{"compound": "tetragonal Y₅Ti₃N₈", "space_group": "I4/mmm", "system": "C2/m atomic arrangement with 58% mixed pairs", "method": "DFT-r2SCAN", "V/N [Å^3/atom]": 12.6}
{"compound": "tetragonal Tl₂NbBr₂I₄", "space_group": "I4/mmm", "method": "SevenNet-0 (machine-learned potential)", "remark": "doubtful: it relaxed to a cell whose proportions differ from the given one's by over 8%", "V/N [Å^3/atom]": 39.7}